Computed values

r²SCAN predicts that orthorhombic LaScPt2 [Amm2] has an ωp of 3.99 eV, an rms band velocity at the Fermi level of 4.68 ×10⁵ m/s, a figure of merit ρ0λ of 15.7 ×10⁻¹⁶ Ω m², a ħω_p,min of 2.75 eV, a maximum Drude plasma frequency of 4.59 eV and an electrical resistivity times electron mean free path (ρ·λ) for transport along the best axis of 12.5 ×10⁻¹⁶ Ω m².
r²SCAN predicts that Y2Ir12P7 [P-3] has an ωp of 2.32 eV, an rms band velocity at the Fermi level of 2.61 ×10⁵ m/s, a figure of merit ρ0λ of 26.7 ×10⁻¹⁶ Ω m², a ħω_p,min of 1.98 eV, a maximum Drude plasma frequency of 2.87 eV and an electrical resistivity times electron mean free path (ρ·λ) for transport along the best axis of 17.3 ×10⁻¹⁶ Ω m².
r²SCAN gives rhombohedral Ba2Pt6ZnB [R-3m] an ωp of 3.33 eV, an rms band velocity at the Fermi level of 4.64 ×10⁵ m/s, a figure of merit ρ0λ of 23.6 ×10⁻¹⁶ Ω m², a ħω_p,min of 2.08 eV, a maximum Drude plasma frequency of 3.81 eV and an electrical resistivity times electron mean free path (ρ·λ) for transport along the best axis of 18.5 ×10⁻¹⁶ Ω m².
r²SCAN predicts that hexagonal Co3GaGe2 [P6/mmm] has an ωp of 3.19 eV, an rms band velocity at the Fermi level of 3.96 ×10⁵ m/s, a figure of merit ρ0λ of 21.3 ×10⁻¹⁶ Ω m², a ħω_p,min of 2.10 eV, a maximum Drude plasma frequency of 4.66 eV and an electrical resistivity times electron mean free path (ρ·λ) for transport along the best axis of 11.0 ×10⁻¹⁶ Ω m².
r²SCAN gives orthorhombic YTiFe10 [Pmmm] an ωp of 4.04 eV, an rms band velocity at the Fermi level of 3.99 ×10⁵ m/s, a figure of merit ρ0λ of 14.5 ×10⁻¹⁶ Ω m², a ħω_p,min of 3.65 eV, a maximum Drude plasma frequency of 4.42 eV and an electrical resistivity times electron mean free path (ρ·λ) for transport along the best axis of 11.6 ×10⁻¹⁶ Ω m².
r²SCAN gives hexagonal Sc3RhAl3Si2 [P-62m] an ωp of 2.77 eV, an rms band velocity at the Fermi level of 4.08 ×10⁵ m/s, a figure of merit ρ0λ of 27.6 ×10⁻¹⁶ Ω m², a ħω_p,min of 2.76 eV, a maximum Drude plasma frequency of 2.80 eV and an electrical resistivity times electron mean free path (ρ·λ) for transport along the best axis of 23.9 ×10⁻¹⁶ Ω m².
r²SCAN gives tetragonal Sr2Au4ZnSn3 [P-4m2] an ωp of 4.83 eV, an rms band velocity at the Fermi level of 7.29 ×10⁵ m/s, a figure of merit ρ0λ of 16.5 ×10⁻¹⁶ Ω m², a ħω_p,min of 4.38 eV, a maximum Drude plasma frequency of 5.04 eV and an electrical resistivity times electron mean free path (ρ·λ) for transport along the best axis of 14.3 ×10⁻¹⁶ Ω m².
r²SCAN predicts that hexagonal NbVB4 [P6/mmm] has an ωp of 6.53 eV, an rms band velocity at the Fermi level of 6.18 ×10⁵ m/s, a figure of merit ρ0λ of 7.36 ×10⁻¹⁶ Ω m², a ħω_p,min of 6.42 eV, a maximum Drude plasma frequency of 6.58 eV and an electrical resistivity times electron mean free path (ρ·λ) for transport along the best axis of 7.22 ×10⁻¹⁶ Ω m².
r²SCAN predicts that orthorhombic Cu2NiS4 [Imma] has an ωp of 3.06 eV, an rms band velocity at the Fermi level of 3.11 ×10⁵ m/s, a figure of merit ρ0λ of 17.6 ×10⁻¹⁶ Ω m², a ħω_p,min of 2.56 eV, a maximum Drude plasma frequency of 3.30 eV and an electrical resistivity times electron mean free path (ρ·λ) for transport along the best axis of 15.5 ×10⁻¹⁶ Ω m².
r²SCAN predicts that monoclinic V3RuRh6 [P2_1/m] has an ωp of 2.99 eV, an rms band velocity at the Fermi level of 2.53 ×10⁵ m/s, a figure of merit ρ0λ of 15.8 ×10⁻¹⁶ Ω m², a ħω_p,min of 2.55 eV, a maximum Drude plasma frequency of 3.46 eV and an electrical resistivity times electron mean free path (ρ·λ) for transport along the best axis of 12.3 ×10⁻¹⁶ Ω m².
r²SCAN gives tetragonal Fe2RhAl3 [P4/mmm] an ωp of 3.19 eV, an rms band velocity at the Fermi level of 3.56 ×10⁵ m/s, a figure of merit ρ0λ of 18.1 ×10⁻¹⁶ Ω m², a ħω_p,min of 2.34 eV, a maximum Drude plasma frequency of 3.54 eV and an electrical resistivity times electron mean free path (ρ·λ) for transport along the best axis of 14.9 ×10⁻¹⁶ Ω m².
r²SCAN predicts that BaIrSi2 [C2221] has an ωp of 1.27 eV, an rms band velocity at the Fermi level of 1.80 ×10⁵ m/s, a figure of merit ρ0λ of 57.4 ×10⁻¹⁶ Ω m², a ħω_p,min of 1.07 eV, a maximum Drude plasma frequency of 1.52 eV and an electrical resistivity times electron mean free path (ρ·λ) for transport along the best axis of 42.2 ×10⁻¹⁶ Ω m².